First-principles data

Compound; Case; Method; Remark; Log10 of the uptake rate on Ru(0001) over that on fluorinated Si3N4 (150 °C)
bare Ru(0001) versus amorphous Si3N4 with 4.3 F and 4.3 NH per nm²; "initial uptake of tricarbonyl(trimethylenemethane)ruthenium after the inhibitor aniline (100 Pa; a layer with a one-molecule gap in each cell wherever it stays), precursor at 10 Pa"; transition-state theory on r2SCAN+rVV10 (no better than guessing on published processes); "this method missed its lab check on sticking probabilities; first steps on ideal surfaces, not a film's selectivity; one patch of a glass that a learned potential made; the slab has a lower form; this approach missed its lab check on selectivity; uptake on Ru(0001) may be too high; uptake on fluorinated Si3N4 may be too low"; 15.0